A neutral Ga interstitial in GaAl2AsSb2 (P1) (24-atom cell) was studied in DFT (PBE), where its largest shift of a host atom equals 0.141 Å. orthorhombic TiIrO4(010) (Cmmm) (12.9 Å film) was studied in PBEsol+U, where its density of states within about 0.2 eV of the Fermi level equals 0.485 states/eV per atom. Within MEAM (force field), L10 NiFe(110) (P4/mmm) (3.5 Å film) is found to have a surface energy of 2.06 J/m2. Within DFT (PBEsol), wurtzite aluminium arsenide(10-10) (6.9 Å film) is found to have an ionization energy of 5.42 eV. In the lab, AlAs (F-43m) shows an ionisation energy of 6 eV. Within DFT (LDA), monoclinic CoPdSi2(001) (P21) (9.2 Å film) is found to have a work function of 4.91 eV. In2ScGa3N6 (Cm) was studied in DFT (LDA), where its calculated band gap equals 1.17 eV. Within DFT (PBEsol), monoclinic HfZrGe2O8 (P2) is found to have a volume of 12.2 Å³/atom. Within PBE+D3(BJ), monoclinic In5GaSe5S (Cm) is found to have an energy of formation of -0.51 eV/atom. trigonal SnGe2SeTe2 (P3m1) was studied in rSCAN, where its hole mass (harmonic mean over directions) equals 0.051 m_e. The (110) surface of zinc-blende SiGe (F-43m) (17.8 Å film, hydrogen-capped) was studied in DFT (r2SCAN), where its electron affinity equals 3.48 eV. hexagonal BaAl2P2 (P63/mmc) was studied in MACE-MPA-0 (machine-learned potential) (remark: without LO-TO splitting), where its top optical phonon equals 405 cm-1. Within DFT (PBE), an In-for-Cd substitution in trigonal CdHgSeTe (P3m1) (1 in 9) is found to have a substitution energy of 0.22 eV. tetragonal Zr2Au3In3 (P-4m2) was studied in DFT (PBE), where its lattice constant a equals 4.307 Å, its lattice constant c equals 8.850 Å, its density equals 11.30 g/cm³, its mean distance to the nearest neighbour equals 3.042 Å and its mean distance from Zr to its 12 nearest neighbours equals 3.074 Å. Within DFT (PBEsol), monoclinic Al7InP4As2Sb2 (Cm) is found to have a mean electron mass of 0.35 m_e. L21 Ru2TiSn(110) (8.8 Å film) was studied in DFT (PBEsol), where its work function equals 4.40 eV. ZrHfTi2O8 (P2) was studied in GW (G0W0@PBE), where its calculated band gap equals 4.37 eV. Within DFT (PBEsol), rhombohedral CdZnTe2(11-20) (R3m) (6.6 Å film) is found to have an ionization energy of 5.25 eV. Within SevenNet-0 (machine-learned potential), a neutral O self-interstitial in rhombohedral Mg2SnSiO6 (R3) (40-atom cell, from the pure elements) is found to have a defect formation energy of 2.23 eV. Neutral O in an interstitial position in L12 Pt3Pb (Pm-3m) (32-atom cell, Pb-rich) was studied in MACE-MPA-0 (machine-learned potential), where its defect formation energy equals 0.52 eV. Within DFT (PBE), trigonal Cd3Hg3S3TeSe2(10-10) (P31m) (12.8 Å film) is found to have an electron affinity of 4.68 eV. Within DFT (PBEsol), tetragonal Sr2RuNbO6(100) (I4/m) (8.4 Å film) is found to have a work function of 4.01 eV. Within DFT (PBEsol), a (110)-oriented film of lanthanum monoselenide (about 8 Å thick) is found to have a lattice constant a of 4.257 Å, a lattice constant b of 6.020 Å, a mean distance to the nearest neighbour of 2.948 Å and a height between the outermost atoms of 6.539 Å. Within optB86b-vdW, monoclinic HfGeSi4N8 (Pm) (remark: doubtful: it includes the strain energy of another functional's geometry) is found to have an energy of mixing from GeSi2N4 and HfSi2N4 in the Pm structure of 14.65 meV/atom. A C-for-N substitution in cubic trigermanium tetranitride (I-43d) (1 in 16) was studied in DFT (PBEsol), where its lattice constant a equals 6.862 Å, its mean distance from the doped site to its 3 nearest neighbours equals 1.910 Å and its change in volume per atom equals 1.060 %.